{"compound": "a Ga vacancy near the interface of SiO2 on the polar faces of Al0.25Ga0.75N", "system": "3.9 Å into the Al0.25Ga0.75N from interface 2, the N face, (000-1), of Al0.25Ga0.75N against SiO2, at a site bonded to 4 N", "method": "HSE06 hybrid DFT", "remark": "one site in one model; not converged with the cell's size; an unsure charge correction; this method missed its lab check; includes rebonding", "position of the vertical -2 → -3 level above the top of the valence band of Al0.25Ga0.75N [eV]": 3.07, "E_relax after vertical transition (-2 → -3) [eV]": 0.86, "configuration-coordinate difference ΔQ between the -2 and -3 charge states [amu^½ Å]": 8.4}